At the mBEEF level, InBi (P4/nmm) (+2.4% biaxial strain in the (110) plane, other dimensions held) (remark: doubtful) shows an energy relative to the unstrained structure of 6.210 meV/atom. At the LDA level, ZrHfSe2Te2 (P2/m) (+3% uniaxial strain along [100]) shows an energy relative to the unstrained structure of 2.724 meV/atom and a σ (uniaxial, tension positive) of 0.953 GPa. At the rigid-ion Morse (force field) level, SnSi2O6 (C222) (+2.4% biaxial strain in the (001) plane, other dimensions held) shows an energy relative to the unstrained structure of 12.97 meV/atom and an average in-plane stress (σ$_{xx}$ + σ$_{yy}$)/2 (tensile > 0) of 4.968 GPa. At the CHGNet 0.3.0 (machine-learned potential) level, Mn$_4$Ni$_5$ (I4/mmm) (biaxially strained by +3% in the (001) plane) (remark: not the ground state) shows an energy relative to the unstrained structure of 5.727 meV/atom and an average in-plane stress (σ$_{xx}$ + σ$_{yy}$)/2 (tensile > 0) of 2.446 GPa. According to PET-MAD-S 1.6 (machine-learned potential), Ag2SiTe3 (Imm2) (-1.5% uniaxial strain along [100]) has an energy relative to the unstrained structure of 0.815 meV/atom and a σ (uniaxial, tension positive) of -0.499 GPa. At the vdW-DF-C09 level, CuHg$_2$InS$_4$ (Cm) (biaxially strained by -1.2% in the (100) plane) shows an energy relative to the unstrained structure of 1.892 meV/atom and an average in-plane stress (σ$_{xx}$ + σ$_{yy}$)/2 (tensile > 0) of -1.151 GPa. At the rigid-ion Morse (force field) level, Ge$_3$O$_{12}$SiZn$_4$ (Cm) (biaxially strained by +3% in the (010) plane) shows an energy relative to the unstrained structure of 5.690 meV/atom and an average in-plane stress (σ$_{xx}$ + σ$_{yy}$)/2 (tensile > 0) of 1.884 GPa. At the BEEF-vdW level, AgCuHgSnTe$_4$ (I-4) (+1.5% [100] uniaxial strain) shows an energy relative to the unstrained structure of 0.548 meV/atom and a σ (uniaxial, tension positive) of 0.354 GPa. According to r2SCAN, Ba2HgSbBi (Cmc21) (-0.75% biaxial strain in the (001) plane) has an energy relative to the unstrained structure of 0.803 meV/atom and an average in-plane stress (σ$_{xx}$ + σ$_{yy}$)/2 (tensile > 0) of -0.400 GPa. According to PET-OMat-S (machine-learned potential), Sn4Ge5Si5 (R3m) (-1% biaxial strain in the (0001) plane) has an energy relative to the unstrained structure of 2.060 meV/atom and an average in-plane stress (σ$_{xx}$ + σ$_{yy}$)/2 (tensile > 0) of -1.296 GPa. At the MACE-MPA-0 (machine-learned potential) level, CrV2CN2 (Fmmm) (-0.5% biaxial strain in the (001) plane) shows an energy relative to the unstrained structure of 0.902 meV/atom and an average in-plane stress (σ$_{xx}$ + σ$_{yy}$)/2 (tensile > 0) of -3.392 GPa. At the MACE-MPA-0 (machine-learned potential) level, Cd$_2$PbSe$_4$Zn (Cm) (biaxially strained by -0.8% in the (010) plane) shows an energy relative to the unstrained structure of 0.667 meV/atom and an average in-plane stress (σ$_{xx}$ + σ$_{yy}$)/2 (tensile > 0) of -0.436 GPa. At the r2SCAN level, Mg$_7$S$_2$Se$_2$Te$_3$ (R3m) (biaxially strained by -0.75% in the (11-20) plane) shows an energy relative to the unstrained structure of 0.797 meV/atom and an average in-plane stress (σ$_{xx}$ + σ$_{yy}$)/2 (tensile > 0) of -0.590 GPa. According to optB88-vdW, L12 TiPd3 (Pm-3m) (-1.2% biaxial strain in the (111) plane) has an energy relative to the unstrained structure of 5.068 meV/atom and an average in-plane stress (σ$_{xx}$ + σ$_{yy}$)/2 (tensile > 0) of -4.720 GPa. At the PET-MAD-S 1.6 (machine-learned potential) level, Tl-2212 (Ba$_2$CaCu$_2$O$_8$Tl$_2$) (+0.8% [100] uniaxial strain) shows an energy relative to the unstrained structure of 0.384 meV/atom and a σ (uniaxial, tension positive) of 1.034 GPa. According to PET-OMat-S (machine-learned potential), Ti3Ag3Au (Cmmm) (-2.4% biaxial strain in the (010) plane) has an energy relative to the unstrained structure of 9.856 meV/atom and an average in-plane stress (σ$_{xx}$ + σ$_{yy}$)/2 (tensile > 0) of -3.579 GPa.